formula & case & theory & remark & result \\
\hline
InGaZnO$_4$ in the amorphous phase & O atom (bonded to 1 In and 2 Zn at 1.93 to 2.12 Å), sample 3, generated by quenching, no defect introduced & r²SCAN with semicore states & such values missed their lab check; a learned potential made the glass & electric quadrupole coupling constant C_Q of the O-17 nucleus 4.26 MHz \\
a-InGaZnO (In:Ga:Zn = 2:1:2) & O atom (bonded to 1 In and 2 Zn; 3.08 Å from the defect) at an O vacancy (charge 0; the missing O was bonded to 3 In; nearest metals In at 1.8 Å, In at 1.9 Å, In at 2.5 Å, In at 3.2 Å and Zn at 3.5 Å) & LAK on r²SCAN geometries & such values missed their lab check; a learned potential made the glass & electric quadrupole coupling constant C_Q of the O-17 nucleus 4.36 MHz \\
In$_2$O$_3$ in the amorphous phase & O atom (bonded to 4 In at 2.12 to 2.22 Å) (the higher in coupling of 2 such), sample 3, generated by quenching, no defect introduced & r²SCAN & such values missed their lab check; a learned potential made the glass & electric quadrupole coupling constant C_Q of the O-17 nucleus 2.01 MHz; EFG asymmetry parameter η 0.69 \\
amorphous In-Ga-Zn oxide (In:Ga:Zn = 10:1:1) & O atom (bonded to 4 In; 3.31 Å from the defect) at interstitial H (charge -1; as a hydroxyl; nearest metals In at 2.6 Å, In at 2.6 Å, In at 2.6 Å, In at 2.7 Å and In at 3.4 Å) & LAK on r²SCAN geometries & such values missed their lab check; a learned potential made the glass; it may ionize in a larger cell; metals trap two of the electrons, and in HSE06 such forms are almost never as stable as charge +1 & electric quadrupole coupling constant C_Q of the O-17 nucleus 2.26 MHz \\
amorphous indium-gallium oxide (1:1 In:Ga) & O atom (bonded to 3 Ga at 1.86 to 1.95 Å), sample 2, generated by quenching, no defect introduced & r²SCAN with semicore states & such values missed their lab check; a learned potential made the glass & electric quadrupole coupling constant C_Q of the O-17 nucleus 6.13 MHz \\
Ga$_2$O$_3$ in the amorphous phase & O atom (bonded to 3 Ga at 1.87 to 2.07 Å), sample 4, generated by quenching, no defect introduced & r²SCAN & such values missed their lab check; a learned potential made the glass & electric quadrupole coupling constant C_Q of the O-17 nucleus 5.84 MHz; EFG asymmetry parameter η 0.72 \\
amorphous In-Ga-Zn oxide (In:Ga:Zn = 2:3:1) & O atom (bonded to 1 In and 2 Ga; 3.92 Å from the defect) at interstitial H (charge +1; as a hydroxyl; nearest metals Ga at 2.4 Å, Ga at 2.5 Å, Ga at 2.8 Å, Ga at 2.8 Å and In at 3.2 Å) & LAK on r²SCAN geometries & such values missed their lab check; a learned potential made the glass & electric quadrupole coupling constant C_Q of the O-17 nucleus 4.56 MHz \\
a-InGaZnO (In:Ga:Zn = 1:2:1) & O atom (bonded to 1 In and 2 Ga at 1.84 to 2.24 Å), sample 3, generated by quenching, no defect introduced & r²SCAN & such values missed their lab check; a learned potential made the glass & electric quadrupole coupling constant C_Q of the O-17 nucleus 5.52 MHz; EFG asymmetry parameter η 0.17 \\
amorphous indium-gallium oxide (1:5 In:Ga) & O atom (bonded to 1 In and 2 Ga; 2.37 Å from the defect) at an O vacancy holding two H (charge 0; as two H on metals; the missing O was bonded to 3 Ga; nearest metals Ga at 2.0 Å, Ga at 2.0 Å, Ga at 2.5 Å, Ga at 3.2 Å and Ga at 3.6 Å) & HSE06 on r²SCAN geometries & such values missed their lab check; a learned potential made the glass; the sign means little, as η is near 1 & electric quadrupole coupling constant C_Q of the O-17 nucleus -5.04 MHz \\
amorphous In-Ga-Zn oxide (In:Ga:Zn = 5:1:6) & O atom (bonded to 2 In and 2 Zn; 2.42 Å from the defect) at an O vacancy (charge +2; the missing O was bonded to 4 In; nearest metals In at 1.7 Å, In at 2.1 Å, In at 2.3 Å, In at 2.5 Å and Zn at 3.2 Å) & r²SCAN & such values missed their lab check; a learned potential made the glass; includes a lasting rearrangement of the glass & electric quadrupole coupling constant C_Q of the O-17 nucleus 1.99 MHz; EFG asymmetry parameter η 0.48 \\
amorphous Ga-Zn oxide (Ga:Zn = 2:1) & O atom (bonded to 3 Ga; 2.69 Å from the defect) at an O vacancy holding two H (charge 0; as two H on metals; the missing O was bonded to 3 Ga; nearest metals Ga at 1.9 Å, Ga at 2.0 Å, Ga at 2.4 Å, Ga at 3.3 Å and Ga at 3.4 Å) & LAK on r²SCAN geometries & such values missed their lab check; a learned potential made the glass & electric quadrupole coupling constant C_Q of the O-17 nucleus 5.64 MHz \\
a-InGaZnO (In:Ga:Zn = 5:1:3) & O atom (bonded to 2 In and 2 Zn; 3.02 Å from the defect) at an O vacancy holding one H (charge -1; as H on metal; the missing O was bonded to 3 In and 1 Zn; nearest metals In at 1.9 Å, Zn at 2.3 Å, In at 2.3 Å, In at 2.5 Å and In at 3.7 Å) & r²SCAN & such values missed their lab check; a learned potential made the glass; it may ionize in a larger cell; metals trap two of the electrons, and in HSE06 such forms are almost never as stable as charge +1 & electric quadrupole coupling constant C_Q of the O-17 nucleus 1.96 MHz; EFG asymmetry parameter η 0.55 \\
amorphous In-Ga-Zn oxide (In:Ga:Zn = 1:1:2) & O atom (bonded to 1 In and 3 Zn; 3.82 Å from the defect) at interstitial H (charge -1; as H on metal; nearest metals In at 1.8 Å, In at 2.0 Å, In at 2.9 Å, Zn at 3.0 Å and Zn at 3.0 Å) & r²SCAN & such values missed their lab check; a learned potential made the glass; usually not the lowest form at this charge; includes a lasting rearrangement of the glass & electric quadrupole coupling constant C_Q of the O-17 nucleus -4.01 MHz; EFG asymmetry parameter η 0.89 \\
amorphous In-Ga-Zn oxide (In:Ga:Zn = 3:1:2) & O atom (bonded to 2 In, 1 Ga and 1 Zn at 1.90 to 2.22 Å), defect-free, quenched sample 1 & r²SCAN with semicore states & such values missed their lab check; a learned potential made the glass & electric quadrupole coupling constant C_Q of the O-17 nucleus 1.82 MHz \\
amorphous indium-gallium oxide (1:2 In:Ga) & O atom (bonded to 2 In and 1 Ga; to 2 In and 2 Ga without the defect; 3.16 Å from the defect) at an O vacancy (charge 0; the missing O was bonded to 4 Ga; nearest metals Ga at 1.8 Å, Ga at 2.1 Å, Ga at 2.3 Å, Ga at 2.3 Å and Ga at 3.2 Å) & LAK on r²SCAN geometries & such values missed their lab check; a learned potential made the glass & electric quadrupole coupling constant C_Q of the O-17 nucleus -1.85 MHz \\
amorphous indium-zinc oxide (1:1 In:Zn) & O atom (bonded to 4 Zn; 2.96 Å from the defect) at an O vacancy (charge 0; the missing O was bonded to 2 In and 1 Zn; nearest metals In at 1.7 Å, Zn at 1.7 Å, In at 1.8 Å, Zn at 3.4 Å and Zn at 3.5 Å) & r²SCAN & such values missed their lab check; a learned potential made the glass & electric quadrupole coupling constant C_Q of the O-17 nucleus -1.12 MHz; EFG asymmetry parameter η 0.84 \\
a-InGaZnO (In:Ga:Zn = 1:3:2) & O atom (bonded to 1 In and 2 Ga; 3.80 Å from the defect) at interstitial H (charge -1; as H on metal; nearest metals Zn at 1.6 Å, Ga at 2.2 Å, Zn at 2.7 Å, Ga at 2.9 Å and In at 3.0 Å) & HSE06 on r²SCAN geometries & such values missed their lab check; a learned potential made the glass; usually not the lowest form at this charge & electric quadrupole coupling constant C_Q of the O-17 nucleus 5.19 MHz \\
amorphous In-Ga-Zn oxide (In:Ga:Zn = 3:2:1) & O atom (bonded to 1 In and 2 Ga; 3.32 Å from the defect) at an O vacancy (charge 0; the missing O was bonded to 3 In and 1 Ga; nearest metals In at 1.4 Å, Ga at 2.1 Å, In at 2.3 Å, In at 2.6 Å and Zn at 3.3 Å) & LAK on r²SCAN geometries & such values missed their lab check; a learned potential made the glass; it may ionize in a larger cell & electric quadrupole coupling constant C_Q of the O-17 nucleus 5.71 MHz \\
a-InGaZnO (In:Ga:Zn = 2:1:1) & O atom (neighbours Ga at 1.85 Å (which has 4 O), In at 2.14 Å (5 O), In at 2.16 Å (4 O), In at 2.62 Å (6 O); 2.67 Å from the defect) at interstitial H (charge -1; as H on metal; nearest metals In at 1.9 Å, In at 1.9 Å, In at 2.9 Å, Zn at 3.3 Å and Ga at 3.4 Å) & LAK on r²SCAN geometries & such values missed their lab check; a learned potential made the glass; usually not the lowest form at this charge & electric quadrupole coupling constant C_Q of the O-17 nucleus 3.75 MHz; EFG asymmetry parameter η 0.46 \\
amorphous In-Zn oxide (In:Zn = 5:1) & O atom (bonded to 4 In at 2.12 to 2.35 Å), defect-free, quenched sample 2 & r²SCAN with semicore states & such values missed their lab check; a learned potential made the glass & electric quadrupole coupling constant C_Q of the O-17 nucleus 2.53 MHz \\
amorphous In-Zn oxide (In:Zn = 2:1) & O atom (bonded to 2 In and 2 Zn; 3.55 Å from the defect) at an O vacancy holding one H (charge +1; as H on metal; the missing O was bonded to 2 In and 2 Zn; nearest metals In at 2.1 Å, Zn at 2.2 Å, Zn at 2.6 Å, In at 2.6 Å and Zn at 3.3 Å) & HSE06 on r²SCAN geometries & such values missed their lab check; a learned potential made the glass & electric quadrupole coupling constant C_Q of the O-17 nucleus 2.93 MHz \\